DFT results

crystal	system	method	remark	highest harmonic vibrational frequency of the defect atoms (host fixed) [cm⁻¹]	Bader partial charge on that chlorine [e]
substitutional Cl at the O site in amorphous InGaZnO4	charge +1, as a chloride ion, with Cl bonded to In at 2.55 Å, In at 2.57 Å, In at 2.72 Å	r²SCAN	a learned potential made the glass	268	-0.64